Calculated properties

According to r2SCAN+rVV10, ordered Zr₀.₅Ti₀.₅Se₂ [#13] has a density of 5.27 g cm⁻³, an energy relative to competing phases of 17 meV per atom and a cohesive energy per atom of 5.04 eV/atom.